DFT results

- reaction 1/2 [RuCl4]2(g) + 4 HI(g) → Ru(s) + 2 I2(g) + 4 HCl(g): ωB97M(2) with measured sublimation enthalpies (remark: the same calculation in ωB97M-V missed its lab check) 298 K reaction enthalpy -1.73 eV
- reaction 2 MoOF4(g) + 6 HI(g) → Mo(s) + MoO2F2(g) + 3 I2(g) + 6 HF(g): ωB97M-V with measured sublimation enthalpies (remark: this method missed its lab check) 298 K reaction enthalpy 0.86 eV
- the reaction RhCl(PF3)2(g) + 1/2 H2O2(g) → Rh(s) + 2 PF3(g) + 1/2 O2(g) + HCl(g): CCSD(T) with measured sublimation enthalpies 298 K reaction enthalpy 0.42 eV
- reaction Ir(MeCp)(chd)(g) + 24 H2O(g) → Ir(s) + 12 CO2(g) + 63/2 H2(g), chd: 1,3-cyclohexadiene: ωB97M-V with measured sublimation enthalpies (remark: this method missed its lab check) 298 K reaction enthalpy 9.66 eV